First-principles data

formula	symmetry	system	functional	result	measured
VAg<sub>2</sub>As<sub>2</sub>	C2/m	-	r²SCAN+rVV10	volume 16.6 Å³/atom	-
InTa3N6	C2/m	-	r2SCAN	magnetic moment 0.00 μB/atom	-
AgRuO(PO<sub>4</sub>)	Pmc2<sub>1</sub>	-	r²SCAN+rVV10	formation energy -1.47 eV/atom	-
Ba<sub>2</sub>CuHgO<sub>4</sub> (Hg-1201)	P4/mmm	-	HSE06	calculated least direct gap 2.47 eV	-
Cs<sub>2</sub>O (cesium monoxide)	Fm-3m	(331) facet	r2SCAN	surface energy 0.15 J/m2	-
Y<sub>2</sub>GeTe<sub>4</sub>	Cm	-	r²SCAN+rVV10	density 5.56 g/cm³; energy above competing phases 24 meV/atom; cohesive energy 4.45 eV/atom	-
TaCr<sub>2</sub>C<sub>2</sub>P	P6<sub>3</sub>/mmc	j: 0.35, double counting: fixed, bands: r2scan, kelvin: 600	r²SCAN+DMFT at 600 K with J = 0.35 eV and a fixed double counting	magnetic ions' share of the states at the poorer edge of the gap by DMFT, taken as 0 if there is no gap or a wide band sets it 0.00 %	-
MgTaO	Cm	-	r2SCAN	volume 12.3 Å³/atom	-
AlHfBO<sub>5</sub>	P2<sub>1</sub>2<sub>1</sub>2<sub>1</sub>	-	r2SCAN	formation energy -3.13 eV/atom	-
tetragonal iron hemiboride	I4/mcm	(332) facet	r2SCAN	work function 4.62 eV	Fe2B (I4/mcm): work function 3.3 eV
ZrMnGe	Pnma	-	r2SCAN	largest atomic moment 3.46 μB; magnetisation 0.00 T; size of the spin polarisation at Fermi level 0.00 %; lead of parallel spins over the best other order -47 meV per magnetic atom	-
K<sub>4</sub>Fe<sub>3</sub>AlO<sub>8</sub>	Cc	-	a learned potential, on a structure that the potential relaxed and DFT didn't	volume by a learned potential, on a structure that it relaxed and DFT didn't 14.74 Å³ per atom; formation energy by a learned potential, on a structure that it relaxed and DFT didn't -2.065 eV per atom; energy above rivals by a learned potential, on a structure that it relaxed and DFT didn't 32 meV per atom	-
Sr<sub>3</sub>AgOsO<sub>6</sub>	R-3c	-	HSE06	calculated band gap 2.61 eV	-
In2Ge	P63/mmc	-	r2SCAN	magnetic moment 0.00 μB/atom	-
LiMg<sub>2</sub>V<sub>3</sub>Fe<sub>2</sub>Ir<sub>4</sub>	P-3m1	-	r2SCAN	shear modulus 74 GPa; Young's modulus 195 GPa	-
ordered Hf<sub>0.25</sub>Zr<sub>0.25</sub>Ti<sub>0.5</sub>Mn<sub>2</sub>	R3m	u: 5.6, double counting: fixed, bands: r2scan, kelvin: 600	r²SCAN+DMFT at 600 K with U = 5.6 eV and a fixed double counting	magnetic ions' share of the states at the poorer edge of the gap by DMFT, taken as 0 if there is no gap or a wide band sets it 0.00 %	-
CuMnRh<sub>2</sub>O<sub>5</sub>	P-6m2	-	r²SCAN+U	shear modulus 51 GPa; Young's modulus 140 GPa	-
Na<sub>2</sub>NiCoO<sub>4</sub>	P2/c	-	HSE06	calculated least direct gap 2.25 eV	-
Mn<sub>2</sub>VO<sub>4</sub>	I4<sub>1</sub>/amd	-	r²SCAN+U	volume 11.3 Å³/atom	-
La<sub>3</sub>CuO<sub>5</sub>	P-1	-	r²SCAN+rVV10	volume 16.6 Å³/atom	-
hexagonal Mn3Sn	P63/mmc	(11-20) surface	r2SCAN	work function 4.14 eV	-
BiVSiO<sub>6</sub>	P-1	-	r²SCAN+rVV10	volume 13.9 Å³/atom	-
Ni4Co4RhS8	F-43m	-	r2SCAN	largest atomic moment 1.20 μB; magnetisation 0.00 T; size of the spin polarisation at Fermi level 0.00 %; lead of parallel spins over the best other order -24 meV per magnetic atom	-
RhNb<sub>2</sub>O<sub>7</sub>	Pnma	-	r²SCAN+rVV10	density 5.80 g/cm³; energy above competing phases 56 meV/atom; cohesive energy 6.23 eV/atom	-